non-crystalline In–Ga–Zn oxide with [In]:[Ga]:[Zn] = 1:1:4, Zn atom (bonded to 4 O; 3.83 Å from the defect) at an O vacancy holding two H (charge 0; as two H on metals; the missing O was bonded to 4 Zn; nearest metals Zn at 1.9 Å, Zn at 2.0 Å, Zn at 2.1 Å, Zn at 2.1 Å and Zn at 3.7 Å) by LAK on r2SCAN geometries (remark: such values missed their lab check; a learned potential made the glass; includes a lasting rearrangement of the glass) -> ⁶⁷Zn quadrupolar coupling constant C_Q 21.6 MHz
non-crystalline In–Ga–Zn oxide with [In]:[Ga]:[Zn] = 1:3:2, Zn atom (bonded to 3 O and 1 H; to 4 O without the defect; 1.71 Å from the defect) at an O vacancy holding two H (charge 0; as two H on metals; the missing O was bonded to 2 Ga and 1 Zn; nearest metals Ga at 1.7 Å, Zn at 2.0 Å, Ga at 2.0 Å, Ga at 3.1 Å and In at 3.4 Å) by HSE06 on r2SCAN geometries (remark: such values missed their lab check; a learned potential made the glass) -> ⁶⁷Zn quadrupolar coupling constant C_Q 20.8 MHz
InGaZnO₄ in the amorphous state, Zn atom (neighbours O at 1.97, 2.05, 2.05 and 2.09 Å; H at 1.72 Å; nearest metal In at 2.91 Å; 1.72 Å from the defect) at interstitial H (charge -1; as H on metal; nearest metals Zn at 1.7 Å, In at 1.8 Å, Zn at 2.8 Å, In at 2.8 Å and Ga at 2.9 Å) by LAK on r2SCAN geometries (remark: such values missed their lab check; a learned potential made the glass; usually not the lowest form at this charge) -> ⁶⁷Zn quadrupolar coupling constant C_Q 21.2 MHz, η (EFG) 0.73
a-InZnO (In:Zn = 1:3), Zn atom (bonded to 4 O at 1.94 to 2.07 Å), defect-free, melt-quenched sample 4 by LAK on r2SCAN geometries (remark: such values missed their lab check; a learned potential made the glass; the sign means little, as η is near 1) -> ⁶⁷Zn quadrupolar coupling constant C_Q -12.7 MHz
a-InZnO (In:Zn = 1:2), Zn atom (bonded to 3 O; to 4 O without the defect; 1.67 Å from the defect) at an O vacancy (charge 0; the missing O was bonded to 2 In and 2 Zn; nearest metals Zn at 1.7 Å, In at 1.8 Å, In at 2.1 Å, Zn at 2.9 Å and Zn at 3.5 Å) by DFT-r2SCAN (remark: such values missed their lab check; a learned potential made the glass; it may ionize in a larger cell) -> ⁶⁷Zn quadrupolar coupling constant C_Q 14.5 MHz, η (EFG) 0.83
a-GaZnO (Ga:Zn = 1:1), Zn atom (neighbours O at 1.93, 2.00 and 2.01 Å; H at 1.69 and 2.09 Å; nearest metal Ga at 3.11 Å; 1.69 Å from the defect) at an O vacancy holding two H (charge 0; as two H on metals; the missing O was bonded to 2 Ga and 1 Zn; nearest metals Ga at 1.8 Å, Zn at 1.9 Å, Ga at 2.2 Å, Zn at 3.2 Å and Ga at 3.2 Å) by DFT-r2SCAN (remark: such values missed their lab check; a learned potential made the glass) -> ⁶⁷Zn quadrupolar coupling constant C_Q -11.1 MHz, η (EFG) 0.22
a-GaZnO (Ga:Zn = 1:2), Zn atom (bonded to 4 O at 1.95 to 2.05 Å), defect-free, melt-quenched sample 1 by LAK on r2SCAN geometries (remark: such values missed their lab check; a learned potential made the glass; the sign means little, as η is near 1) -> ⁶⁷Zn quadrupolar coupling constant C_Q -20.5 MHz
non-crystalline In–Ga–Zn oxide with [In]:[Ga]:[Zn] = 2:1:3, Zn atom (bonded to 4 O; 3.91 Å from the defect) at an O vacancy holding one H (charge -1; as H on metal; the missing O was bonded to 1 In, 2 Ga and 1 Zn; nearest metals Ga at 1.3 Å, In at 1.7 Å, Zn at 2.7 Å, Ga at 3.1 Å and Zn at 3.3 Å) by LAK on r2SCAN geometries (remark: such values missed their lab check; a learned potential made the glass; metals trap two of the electrons, and in HSE06 such forms are almost never as stable as charge +1) -> ⁶⁷Zn quadrupolar coupling constant C_Q 38.9 MHz
non-crystalline In–Ga–Zn oxide with [In]:[Ga]:[Zn] = 3:1:2, Zn atom (bonded to 4 O; 3.67 Å from the defect) at interstitial H (charge -1; as H on metal; nearest metals In at 1.8 Å, In at 2.0 Å, In at 2.8 Å, In at 3.0 Å and In at 3.4 Å) by DFT-r2SCAN (remark: such values missed their lab check; a learned potential made the glass; usually not the lowest form at this charge; includes a lasting rearrangement of the glass; the sign means little, as η is near 1) -> ⁶⁷Zn quadrupolar coupling constant C_Q 10.9 MHz, η (EFG) 0.98
non-crystalline In–Ga–Zn oxide with [In]:[Ga]:[Zn] = 2:1:2, Zn atom (bonded to 3 O and 1 H; to 4 O without the defect; 1.99 Å from the defect) at an O vacancy holding one H (charge -1; as H on metal; the missing O was bonded to 2 In and 2 Zn; nearest metals Zn at 2.0 Å, In at 2.1 Å, In at 2.3 Å, Zn at 2.4 Å and Ga at 2.7 Å) by LAK on r2SCAN geometries (remark: such values missed their lab check; a learned potential made the glass; it may ionize in a larger cell; metals trap two of the electrons, and in HSE06 such forms are almost never as stable as charge +1) -> ⁶⁷Zn quadrupolar coupling constant C_Q 20.7 MHz
amorphous In-Zn oxide (In:Zn = 1:5), Zn atom (bonded to 4 O at 1.96 to 2.12 Å), defect-free, quenched sample 1 by HSE06 on r2SCAN geometries (remark: such values missed their lab check; a learned potential made the glass) -> ⁶⁷Zn quadrupolar coupling constant C_Q -16.2 MHz
non-crystalline In–Ga–Zn oxide with [In]:[Ga]:[Zn] = 1:1:2, Zn atom (bonded to 4 O; 2.47 Å from the defect) at an O vacancy holding two H (charge +2; as one H on metal and a hydroxyl; the missing O was bonded to 2 In and 2 Zn; nearest metals Zn at 1.8 Å, In at 2.1 Å, In at 2.4 Å, Zn at 3.0 Å and Ga at 3.4 Å) by DFT-r2SCAN (remark: such values missed their lab check; a learned potential made the glass) -> ⁶⁷Zn quadrupolar coupling constant C_Q -16.5 MHz, η (EFG) 0.36